HSE06 run on LiBaAlAs2 (I-4m2, no. 119) finished: theoretical minimum direct band gap = 1.41 eV
r2SCAN run on KMn2FeS4 (C2/m, no. 12) finished: density ρ = 3.01 g/cm3, decomposition energy ΔE_d (compound minus competing phases) = 55 meV atom⁻¹, energy of cohesion = 4.00 eV atom⁻¹
r2SCAN+rVV10 run on Rb2LiInBr6 (Fm-3m, no. 225) finished: magnetic moment per atom = 0.00 Bohr magnetons per atom
r2SCAN run on ZrNb2Fe3C (I41/amd) finished: maximum magnetic moment on an individual atom = 2.67 μB, saturation magnetic polarisation J_s = 0.69 T, modulus of the electron spin polarization P(E_F) = 11 %, energy by which FM order is favored over the best competing order = 184.2 meV per magnetic atom